DFT results

* Al3 Pd2 Y1 [P6/mmm, hexagonal]: PET-OMat-S (machine-learned potential) volume 18 Å³/atom
* C4H15B11Br6Si [P-1, triclinic]: r2SCAN+rVV10 mean electron mass 0.99 m_e